First-principles data

We ran HSE on a (100) film of Cd1 K2 Si1 Te4 (slab thickness of about 13 Å, surface indexed in the ordered cell) and found that its ionization energy is 5.82 eV. We ran GGA-PBEsol on Mo4 Nb2 W1 (Fmm2) and found that its density of electronic states g(E) within roughly 0.4 eV on either side of the Fermi level is 0.575 states/eV per atom. We ran HSE06+D3(BJ) on a neutral Zr vacancy (V_Zr) (site 2 of 2) in Hf1 Pt1 Te8 Zr2 (P3m1) (pure-element reservoirs, 36-atom supercell) (remark: doubtful: it includes the strain energy of another functional's geometry) and found that its formation energy is 5.98 eV. When Au1 Ni1 Sn3 (P21/c) is calculated with N12 (remark: doubtful: it includes the strain energy of another functional's geometry), the ΔH_f is -0.24 eV/atom. When Cu1 Ge1 N1 O1(010) surface (Pmc21) (thickness t = 20.2 Å) is calculated with HSE, the calculated min. direct gap is 2.811 eV. We ran PBEsol+SOC on Ti2Fe3Pt4 (C2/m) and found that its density of electronic states g(E) within roughly 0.2 eV on either side of the Fermi level is 0.829 states/eV per atom, its largest single-site spin moment (m_max) is 2.556 Bohr magnetons and its largest orbital moment magnitude on any atom is 0.072 Bohr magnetons. We ran r²SCAN on As2 Sc3 Te1 (C2/m) and found that its Debye temperature from elastic constants is 384.3 K. When Al6 As1 Sb5 (P-62m) is calculated with GGA-PBEsol, the ΔH_f is -0.03 eV/atom. We ran PET-OMat-S (machine-learned potential) on Au1 Ga1(11-20) surface (P63/mmc) (thickness t = 9.6 Å) and found that its surface energy σ is 0.63 J/m². When a neutral Ga-on-P antisite defect (Ga_P) (next to 2 B) in B1 Ga1 In1 P3 (Imm2) (pure-element reservoirs, 30-atom supercell) is calculated with PET-OMat-S (machine-learned potential), the formation energy is 0.72 eV. When a (010) film of Be1 Hg4 Te5 (slab thickness of about 9 Å, surface indexed in the ordered cell) is calculated with GAM, the electron affinity (EA) is 3.93 eV. We ran HSE on Sr1 Zn3(100) surface (Pmmn) (thickness t = 4.3 Å) and found that its calculated band-gap energy is 0.00 eV.